Simulation summary

| compound | case | functional | remark | ⟨d⟩ of the stretching bonds [Å] |
|---|---|---|---|---|
| amorphous SiO2 with 4.1 OH per nm² | band of the O-H stretch of OH bonded to Si (2 modes per cell) at the reacting site before the step O-H* + Hf(NEtMe)4 → O-Hf(NEtMe)3* + HNEtMe, 1.5 nm² cell | rev-vdW-DF2 | one small patch, and a learned potential made the glass | 0.970 |
| Si (001) (2×1 phase, H-capped elsewhere) | band of the Ge-Si stretch of SiH3 bonded to Ge (mixed with the motion of the slab's own bonds; one mode per cell) at the reacting site after the step SiH3Cl(g) → SiH3* + Cl* (at neighbouring atoms of two dimers in one row (bare Ge and bare Ge)), slab model with a cell area of 2.4 nm² | PBEsol | the product may have lower forms | 2.379 |